First-principles data

| compound | symmetry | functional | stiffness matrix element C44 [GPa] | Poisson's ratio from the Hill-averaged bulk and shear moduli | v_L (polycrystal) [km s⁻¹] | speed of sound (shear waves, polycrystal) [km s⁻¹] | elastic-constant Debye temperature T_D [K] |
|---|---|---|---|---|---|---|---|
| BaLiN | P42/mmc | PET-OMat-S (machine-learned potential) | 11.70 | 0.311 | 4.073 | 2.135 | 256.9 |